Task: estimate the the study of adsorption in BEEF-vdW (on RPBE's structures) result for an orthorhombic Os2YB2(111) slab [#70].
Answer: σ_BEEF-vdW(ΔE_ads(N)) 0.13 eV